Simulation summary

amorphous In-Zn-O with In:Zn = 1:1, O atom (neighbours Zn at 1.98 Å (which has 5 O), In at 2.07 Å (5 O), In at 2.20 Å (6 O); 2.72 Å from the defect) at interstitial H (charge -1; as H on metal; nearest metals Zn at 1.7 Å, Zn at 1.7 Å, Zn at 2.1 Å, In at 3.4 Å and Zn at 3.5 Å)
functional: r2SCAN ΔSCF
remark: not checked against measurements; a learned potential made the glass; usually not the lowest form at this charge; includes a lasting rearrangement of the glass; without the cell's charged background, about 0.2 eV higher per unit of positive charge
O 1s XPS binding energy shift vs. the mean over O atoms in the defect-free film: -1.00 eV

HCOOH(a) → HCO(a) + OH(a) on Ir(111) precovered with 3.9 × 10¹⁴ CO/cm², 1.03 nm² surface supercell
functional: optB88-vdW//rev-vdW-DF2
remark: not checked against measurements
ΔE$_{rxn}$ (species adsorbed separately): 0.33 eV